I4 K1 Rh1 (space group #13) by r2SCAN+rVV10 -> volume per atom 37.6 A^3/atom
LaPtH5 (space group Pmc21) by DFT-r2SCAN -> theoretical bandgap 1.19 eV